Computed values

## m-HfO2(-111) fluorinated to 18.3 F atoms/nm², recoil ejection of HfF from the surface, kick 25° from the outward normal at a random open azimuth to the group HfF as a whole, which has 3 Hf-O and 4 Hf-F bonds to the surface and whose Hf lies 1.78 Å below the highest atom, 1.31 nm² cell at 0 K, one trajectory after a recoil of 13.0 eV, the departing fragment being the kicked atoms with any ligands that hung on them, less any that have broken away
r²SCAN molecular dynamics results
remark: may be off, as the trajectory didn't conserve energy well
magnetic moment within the departing fragment's atomic spheres (at 183.6 fs): 0.00 μB
magnetic moment within the departing fragment's atomic spheres (at 226.28 fs): 0.00 μB
magnetic moment within the departing fragment's atomic spheres (at 308.32 fs): 0.00 μB
magnetic moment within the departing fragment's atomic spheres (at 386.67 fs): 0.00 μB

## an extra Rh atom in amorphous AlN, charge 0, mean over cells' lowest sites
r²SCAN+rVV10 on r²SCAN geometries results
remark: not checked against measurements; a learned potential made the glass
solution energy (against bulk Rh): 1.66 eV
solution energy (against a free Rh atom): -4.13 eV

## amorphous SiO2 bearing 4.1 OH groups per square nanometer, surface O atom (bonded to Si, and to Zr of the adsorbate; 0.5 Å below the adsorbate-free surface's top heavy atom; one of 3 alike) beside the adsorbed product of the step O-H* + (O)2Zr(C5H5)(NMe2)* → (O)3Zr(C5H5)* + HNMe2 (earlier: ZrCp(NMe2)3 binds at O-H and loses NMe2 as HNMe2, then the grafted group loses NMe2 as HNMe2 to another O-H), coverage 0.69 per nm²
r²SCAN ΔSCF on r²SCAN+rVV10 geometries results
remark: its lab check passed, but had no case like this; one small patch, and a learned potential made the glass; the surface is metastable, as it has a lower form; the product may have lower forms
core-level O 1s binding energy (from the vacuum level of the adsorbate-free surface, calibrated to one measured line): 536.93 eV
core-level O 1s binding-energy shift (relative to the substrate's own line): -1.27 eV
initial-state part of the O 1s shift (relative to the substrate's own line): -0.62 eV
final-state (screening) part of the O 1s shift (relative to the substrate's own line): -0.65 eV

## Nb3Al [Pm-3n], randomly placed Al vacancies, 6.2 per 100 lattice sites, or 25% of the Al sites, atoms at rest, averaged over directions
r²SCAN + Kubo-Greenwood on PBEsol geometries results
remark: the lattice partly rebuilt itself on relaxing; not fully relaxed
residual resistivity: 85.5 μΩ cm
residual resistivity per defect concentration: 14 μΩ cm per % of sites